Calculated properties

Q: What does DFT-r2SCAN give for a neutral S-on-Mo antisite defect in WMoS$_3$Te (space group P3m1, #156) (24-atom cell, from the pure elements) (remark: doubtful: it includes the strain energy of another functional's geometry)?
A: The E$_{form}$ is 6.65 eV.

Q: What does PET-MAD-S 1.6+D3(BJ) (machine-learned potential) give for Zn$_4$Sn$_2$SiGeN$_8$ (space group P1, #1)?
A: The formation enthalpy is -0.45 eV atom⁻¹.